At the r2SCAN with HSE06 band edges level, interstitial Co (Co_i) in rock-salt MgO (each chemical potential set to the energy per atom of the pure element) (remark: a lower state may be missing; not checked against measurements) shows a midgap formation energy of 7.74 eV and a most stable charge state with the Fermi level at midgap of 1 e.